{"compound": "C54-TiSi2", "system": "substitutional Sn on the Ti site (Sn_Ti), 1/12 substitution", "method": "r2SCAN+SOC", "D(E) averaged from about 0.4 eV below to about 0.4 eV above E_F [states/eV per atom]": 0.355}
{"compound": "ordered Ta0.5Nb0.5Mo3", "space_group": "P4/mmm, No. 123", "system": "substitutional Cr on the Nb site (Cr_Nb), 1/4 substitution", "method": "mBEEF", "D(E) averaged from about 0.4 eV below to about 0.4 eV above E_F [states/eV per atom]": 0.509}
{"compound": "Sr2PdIn2Sn4", "space_group": "I4/mmm", "system": "neutral Pd interstitial, 36-atom cell", "method": "hybrid DFT (HSE06)", "D(E) averaged from about 0.4 eV below to about 0.4 eV above E_F [states/eV per atom]": 0.411}
{"compound": "SrMg8Ir4", "space_group": "I4/mmm, No. 139", "method": "LAK", "D(E) averaged from about 0.4 eV below to about 0.4 eV above E_F [states/eV per atom]": 0.649}
{"compound": "Rh3Ni3Cu2Al8", "space_group": "P4/mmm", "method": "AM05", "D(E) averaged from about 0.4 eV below to about 0.4 eV above E_F [states/eV per atom]": 0.386}
{"compound": "MgTi4S8", "space_group": "R-3m, No. 166", "system": "substitutional Se on the S site (Se_S) (4-fold site), 12.5% Se-doped", "method": "DFT (PBEsol)", "D(E) averaged from about 0.4 eV below to about 0.4 eV above E_F [states/eV per atom]": 0.457}
{"compound": "Y3ScGa2Se6", "space_group": "Cm", "method": "DFT (PBEsol)", "D(E) averaged from about 0.4 eV below to about 0.4 eV above E_F [states/eV per atom]": 0.477, "Voigt–Reuss–Hill shear modulus [GPa]": 31.05, "aggregate Young's modulus Y (VRH) [GPa]": 78.35, "maximum phonon frequency at Γ (simulation cell) [1/cm]": 221.4, "mixing enthalpy with respect to R3m YScSe2 and R3m YGaSe2 [meV per atom]": 17.60, "isotropic Poisson ratio (VRH)": 0.262}
{"compound": "Sr4Ag", "space_group": "Fmmm, No. 69", "method": "DFT-LDA", "D(E) averaged from about 0.4 eV below to about 0.4 eV above E_F [states/eV per atom]": 1.090}
{"compound": "ordered Ta0.75Nb0.25", "space_group": "P4/mmm, No. 123", "system": "neutral Ta vacancy (V_Ta) (next to 8 Ta), 32-atom simulation cell", "method": "DFT (r2SCAN)", "D(E) averaged from about 0.4 eV below to about 0.4 eV above E_F [states/eV per atom]": 1.198}
{"compound": "YZr3N4", "space_group": "Cmmm, No. 65", "method": "DFT (PBEsol)", "D(E) averaged from about 0.4 eV below to about 0.4 eV above E_F [states/eV per atom]": 0.281}
{"compound": "ordered In1.5Ga1.5Se4", "space_group": "R-3m, No. 166", "method": "r2SCAN+D3(BJ)-ATM+SOC", "D(E) averaged from about 0.4 eV below to about 0.4 eV above E_F [states/eV per atom]": 0.266}
{"compound": "FePd6Hg", "space_group": "P4/mmm", "method": "DFT (r2SCAN)", "D(E) averaged from about 0.4 eV below to about 0.4 eV above E_F [states/eV per atom]": 0.725, "spin polarisation of the electronic states near the Fermi level [%]": -25.77, "highest spin moment of any atom [Bohr magnetons]": 3.508}
{"compound": "Ta5WC6", "space_group": "C2/m, No. 12", "system": "substitutional Si on the C site (Si_C) (next to 4 Ta and 2 W), 1/18 substitution", "method": "DFT (PBEsol)", "D(E) averaged from about 0.4 eV below to about 0.4 eV above E_F [states/eV per atom]": 0.364}
{"compound": "SnGe3", "space_group": "R-3m", "method": "DFT-LDA", "D(E) averaged from about 0.4 eV below to about 0.4 eV above E_F [states/eV per atom]": 0.064}
{"compound": "TaIr", "space_group": "Pmma, No. 51", "system": "substitutional W on the Ir site (W_Ir) (site 1 of 2), 8.33% W-doped", "method": "vdW-DF3-opt2", "D(E) averaged from about 0.4 eV below to about 0.4 eV above E_F [states/eV per atom]": 0.784}
{"compound": "Zr4Ru7Ge6", "space_group": "Im-3m, No. 229", "system": "neutral Ru vacancy (V_Ru) (12-fold site), 34-atom simulation cell", "method": "HSEsol", "D(E) averaged from about 0.4 eV below to about 0.4 eV above E_F [states/eV per atom]": 0.339}
{"compound": "Sc6As2S", "space_group": "C2/m, No. 12", "method": "BEEF-vdW", "D(E) averaged from about 0.4 eV below to about 0.4 eV above E_F [states/eV per atom]": 0.959}
{"compound": "YPt2Cu", "space_group": "P4/mmm, No. 123", "system": "neutral Y-on-Pt antisite (Y_Pt), 32-atom simulation cell", "method": "SG4", "D(E) averaged from about 0.4 eV below to about 0.4 eV above E_F [states/eV per atom]": 0.299}
{"compound": "VMo2NbSe8", "space_group": "P-6m2, No. 187", "method": "DFT-LDA", "remark": "doubtful", "D(E) averaged from about 0.4 eV below to about 0.4 eV above E_F [states/eV per atom]": 0.392, "spin polarisation of the electronic states near the Fermi level [%]": -4.60}
{"compound": "Hf6TiN7", "space_group": "R-3m, No. 166", "system": "substitutional O on the N site (O_N) (site 2 of 4), 14.3% O-doped", "method": "DFT-LDA", "D(E) averaged from about 0.4 eV below to about 0.4 eV above E_F [states/eV per atom]": 0.343}
{"compound": "NbVMo8Si6", "space_group": "C2", "system": "neutral Nb-on-Mo antisite, 32-atom cell", "method": "r2SCAN+SOC", "D(E) averaged from about 0.4 eV below to about 0.4 eV above E_F [states/eV per atom]": 0.584}
{"compound": "Al3N2As", "space_group": "I-4m2", "system": "Se substituting for As, under -0.75% of biaxial strain in the (001) plane (on the ordered crystal's own axes), 11.1% Se", "method": "DFT (r2SCAN)", "D(E) averaged from about 0.4 eV below to about 0.4 eV above E_F [states/eV per atom]": 0.083}
{"compound": "Sr2Ga3", "space_group": "Cmcm, No. 63", "system": "neutral Sr vacancy (V_Sr) (7-fold site), 50-atom simulation cell", "method": "r2SCAN+SOC", "D(E) averaged from about 0.4 eV below to about 0.4 eV above E_F [states/eV per atom]": 0.561}
{"compound": "Si11C", "space_group": "P-4m2, No. 115", "method": "optB86b-vdW", "D(E) averaged from about 0.4 eV below to about 0.4 eV above E_F [states/eV per atom]": 0.060}